First-principles data

Within transition-state theory on rev-vdW-DF2//r2SCAN+rVV10 (no better than guessing on published processes), the initial uptake of tricarbonyl(trimethylenemethane)ruthenium after the inhibitor acetylacetone (enol) (100 Pa; a layer with a one-molecule gap in each cell wherever it stays) on clean Ru(0001) compared with amorphous SiO2 with an OH density of 4.1 nm⁻² (partial pressure of the precursor: 10 Pa) (remark: this method missed its lab check on sticking probabilities; first steps on ideal surfaces, not a film's selectivity; one patch of a glass that a learned potential made; the reference surface relaxed to a lower form; the slab has a lower form; this approach missed its lab check on selectivity; uptake on Ru(0001) is rough) is found to have a lg of the substrate-to-substrate uptake rate ratio, Ru(0001) divided by SiO2, T = 150 °C of 7.5.